First-principles data

compound  symmetry  case  theory  remark  result
cubic diamond (C)  -  O-vacancy pair (O_C–V_C), charge -1, spin 3/2, about Cs symmetry, nucleus: C with 3 C at 1.49 to 1.50 Å, 4.23 Å from the atom with the most spin, mean of 3 alike  HSE06 hybrid DFT  the ground state is unsure  A(¹³C) principal value (smallest in magnitude) 72.8 MHz; intermediate-magnitude principal value of the ¹³C hyperfine tensor 73.1 MHz; ¹³C hyperfine principal value Azz (largest in magnitude) 129 MHz; core-polarization contribution to the ¹³C isotropic hyperfine coupling constant -20.6 MHz
AlN  -  interstitial Au, best-case growth conditions for incorporation, μ_Au = 0 eV with the elemental standard state as zero  r2SCAN with HSE06 band edges  a lower state may be missing; the defect may not keep this charge in a larger cell; an unsure finite-size correction; not checked against measurements  formation energy E_f of the defect with charge +4 for a Fermi level at the top of the valence band 5.60 eV; formation energy E_f of the defect with charge +3 for a Fermi level at the top of the valence band 5.20 eV
clean (110) facet of Mo  -  reaction Hf(NMe2)4 → Hf(NMe2)3* + NMe2* (Hf(NMe2)4 = tetrakis(dimethylamido)hafnium) at a full inhibitor layer of pyridine (bound by pyridine → C5H4N* + ½ H2; 4.6 per nm²), surface cell area 1.54 nm², p = 10 Pa  transition-state theory on rev-vdW-DF2//r2SCAN+rVV10  not checked against measurements; a higher saddle may lie on the way; with estimated vibrations  log10 of net reaction events per site per second at 150 °C, disregarding competing reactions -44.9; log10 of net reaction events per site per second at 250 °C, disregarding competing reactions -37.5; log10 of net reaction events per site per second at 350 °C, disregarding competing reactions -32.5
Pt_5 on single-layer WS₂  -  no reaction with the surface  rev-vdW-DF2  the same calculation in r2SCAN+rVV10 missed its lab check  energy of the heaped or upright form less the flat-lying form -1.30 eV
bixbyite In2O3  Ia-3  Si on In's site next to interstitial O, charge 0, spin 1/2, on the In site with 6 O at a mean 2.19 Å, about C1 symmetry, nucleus: In with 7 O at 2.09 to 2.47 Å, 2.09 Å from the atom with the most spin  r2SCAN on HSE06 geometries  this charge is never the stable one; the isotropic part lacks core polarization  ¹¹⁵In isotropic hyperfine constant -77.9 MHz; axial hyperfine parameter b for indium-115 (with A∥ = a + 2b) -1.71 MHz
bare Co(0001)  -  surface Co atom (bonded to 9 Co, and to O of the adsorbate; 0.1 Å above the adsorbate-free surface's top heavy atom; one of 3 alike) beside reacted MoO2Cl2 (split into ClMoO2 (on Co) and Cl (on Co)), coverage 1.19 per nm²  r2SCAN ΔSCF on r2SCAN+rVV10 geometries  its lab check passed, but had no case like this; other products may be lower; about the mean of a spin-split line  Co 2p3/2 core-level shift with respect to the substrate line -0.15 eV; Co 2p3/2 BE shift from the substrate line (initial-state part only) -0.15 eV; final-state component of the Co 2p3/2 CLS (referenced to the substrate line) 0.00 eV
the reaction AlH* → Al* + H* on Al-terminated θ-CuAl2(001)  -  -  r2SCAN+rVV10//rev-vdW-DF2  the same calculation in rev-vdW-DF2 missed its lab check  transition-state energy relative to the adsorbed reactant 0.55 eV
gas-phase ion-pair formation e⁻ + SnMe3(SiMe3) → SnMe2(SiMe3)⁺ + CH3⁻ + e⁻  -  -  ωB97M-V//ωB97X-D3(BJ)  not checked against measurements  thermodynamic threshold energy at 0 K 8.78 eV
GaN  -  P-F pair (P_N–Fᵢ), q = +1  r2SCAN meta-GGA  -  average Bader charge of 2 Ga atoms 2.3 Å from the defect center 1.46 e; Bader atomic charge at a single Ga site (distance to defect centre: 2.5 Å) 1.67 e; Bader atomic charge at a single Ga site (distance to defect centre: 2.8 Å) 1.46 e; average Bader charge of 2 N atoms 2.9 Å from the defect center -1.58 e; average Bader charge of 2 N atoms 3.0 Å from the defect center -1.60 e; average Bader charge of 2 Ga atoms 3.2 Å from the defect center 1.64 e
orthorhombic Al₂Ti  Cmmm  in the setting with a < b  r2SCAN meta-GGA  not checked against measurements  a-axis ρ₀λ figure of merit in the constant-mean-free-path approximation 14.6 ×10⁻¹⁶ Ω m²; ρ₀λ product along b (constant mean free path approximation) 19.6 ×10⁻¹⁶ Ω m²; product of bulk resistivity and electron mean free path for current along c, with constant mean free path 24.7 ×10⁻¹⁶ Ω m²; directionally averaged resistivity–mean free path product, constant-λ approximation 18.8 ×10⁻¹⁶ Ω m²
clean (0001) facet of Ru  -  reaction Hf(NMe2)4 → Hf(NMe2)3* + NMe2* (Hf(NMe2)4 = tetrakis(dimethylamido)hafnium) at a full inhibitor layer of aniline (bound by aniline → C6H6N* + ½ H2; 1.9 per nm²), surface cell area 1.57 nm², p = 10 Pa  transition-state theory on optB88-vdW//r2SCAN+rVV10  not checked against measurements; from a constrained structure, not a true saddle; with estimated vibrations  log10 of the first-order rate constant for reaction of the adsorbed species, in s⁻¹, at 250 °C -2.3
InCl₂⁻ formation through loss of neutral SiCl₃ in DEA to gaseous In(SiCl₃)Cl₂  -  -  ωB97M-V//ωB97X-D3(BJ)  not checked against measurements  thermodynamic threshold energy at 0 K -0.73 eV
cubic Ge  Fd3̄m  under [210] uniaxial tensile stress  r2SCAN meta-GGA  -  lateral strain ε_lat normal to the plane containing the load axis and [001] at 15% longitudinal tensile strain -0.7 %; lateral strain ε_lat normal to the plane containing the load axis and [001] at 17.5% longitudinal tensile strain -0.5 %; lateral strain ε_lat normal to the plane containing the load axis and [001] at 20% longitudinal tensile strain -0.5 %; lateral strain ε_lat normal to the plane containing the load axis and [001] at 22.5% longitudinal tensile strain -0.5 %; lateral strain ε_lat normal to the plane containing the load axis and [001] at 25% longitudinal tensile strain -0.5 %; lateral strain ε_lat normal to the plane containing the load axis and [001] at 27.5% longitudinal tensile strain -0.7 %
amorphous oxide of In and Zn in the atomic ratio 1:3  -  O atom (bonded to 1 In and 3 Zn; 3.69 Å from the defect) at interstitial H (charge -1; as H on metal; nearest metals Zn at 1.7 Å, Zn at 1.8 Å, Zn at 2.5 Å, Zn at 2.6 Å and Zn at 3.0 Å)  LAK on r2SCAN geometries  such values missed their lab check; a learned potential made the glass; usually not the lowest form at this charge; includes a lasting rearrangement of the glass; the sign means little, as η is near 1  C_Q(¹⁷O) 1.37 MHz
Mg/Si co-substituted wurtzite AlN with cation-site fractions of 8.33% Mg and 8.33% Si  -  (0001) film, in-plane biaxial strain -3%, a single quasi-random Al₄₀Mg₄Si₄N₄₈ configuration  r2SCAN+rVV10  not checked against measurements  static dielectric constant perpendicular to c at fixed strain 7.51; ε33^S (static) 8.84
hexagonal Zr₄Al₃  P6/mmm  Al interstitial  RPBE + transition-state theory with r2SCAN vibrations  the same calculation in r2SCAN missed its lab check on diffusion in compounds; a lower path may exist  base-10 logarithm of the c-axis defect diffusivity in cm²/s at 300 °C -10.3
amorphous Al2O3 with 7.2 OH per nm²  -  TiCl4 adsorbed, 1.11 nm² cell, gas at 10 Pa  transition-state theory on optB88-vdW//r2SCAN+rVV10  not checked against measurements; one patch of a glass that a learned potential made; the slab has a lower form  log10 of the fractional coverage of physisorbed or chemisorbed intact molecules in equilibrium with the gas at 250 °C, not counting reactions -0.3
amorphous oxide of Ga and Zn in the atomic ratio 1:1  -  O atom (bonded to 3 Ga; 2.86 Å from the defect) at an O vacancy holding one H (charge +1; as H on metal; the missing O was bonded to 3 Ga; nearest metals Ga at 1.7 Å, Ga at 2.0 Å, Ga at 2.7 Å, Zn at 3.2 Å and Zn at 3.2 Å)  r2SCAN meta-GGA  such values missed their lab check; a learned potential made the glass  C_Q(¹⁷O) 3.85 MHz; electric field gradient asymmetry parameter 0.79
gas-phase ion-pair dissociation e⁻ + ZnCl₂(C₂H₄) → ZnCl(C₂H₄)⁺ + Cl⁻ + e⁻  -  -  B2GP-PLYP-D3(BJ)//ωB97X-D3(BJ)  not checked against measurements  thermodynamic threshold energy at 0 K 7.47 eV
out-diffusion of hydrogen at the (111) face of copper  -  2.0 H atoms per nm², from the lowest-energy site 2.15–4.3 Å below the surface to the lowest-energy site up to 2.15 Å below it, without tunneling  BEEF-vdW + harmonic transition-state theory on rescaled rev-vdW-DF2 geometries and vibrations  -  log10 k (k in s⁻¹) at 200 °C 9.0; log10 k (k in s⁻¹) at 300 °C 9.7; log10 k (k in s⁻¹) at 400 °C 10.1
the aqueous cleavage of the Ge-S bond of Ge(OH)3-SGeH3 (a cluster model of sulfur-passivated germanium) by H3PO4  -  3 further explicit waters, etchant at 1 mol/L, an alternative to the lowest path found, associative path  LC-ωPBE-D3(BJ)/SMD//B3LYP-D4  this method missed its lab check  ΔG‡ at 25 °C (maximum rise in G from the reactants or any prior minimum) 85.3 kJ/mol
interstitial F in amorphous In-Ga-Zn oxide (In:Ga:Zn = 3:2:1)  -  at a site where it rests at charge -1 as a fluoride ion, with F bonded to In at 2.07 Å, Zn at 2.11 Å, Fermi level at the conduction band minimum, against ½F2  HSE06 hybrid DFT  a learned potential made the glass; not checked against measurements; one site in one model  formation energy of the defect in the -1 charge state -2.98 eV
the gas-phase dissociative electron attachment e⁻ + SOBr → SBr⁻ + O  -  -  r2SCAN-D4//ωB97X-D3(BJ)  not checked against measurements  thermodynamic threshold energy at 0 K 2.55 eV
Si vacancy near the interface of SiO2 on 4H-SiC(11-20)  -  5.3 Å past interface 2 into 4H-SiC, position bonded to 4 carbon atoms  HSE06 hybrid DFT  one site in one model; this method missed its lab check  C1̄3 Fermi contact hyperfine constant A_iso of the most spin-polarized atom, charge state -3 131.3 MHz